Simulation summary

According to r2SCAN, TiNb5Mn6 (space group Immm) has an intensity reflection coefficient at 450 nm of 63 %, an intensity reflection coefficient at 550 nm of 64 %, an intensity reflection coefficient at 633 nm of 62 % and an intensity reflection coefficient at 650 nm of 62 %. At the r2SCAN+rVV10 level, SnSbSe4 (space group C2/m) shows an intensity reflection coefficient at 450 nm of 34 %, an intensity reflection coefficient at 550 nm of 31 %, an intensity reflection coefficient at 633 nm of 29 % and an intensity reflection coefficient at 650 nm of 29 %.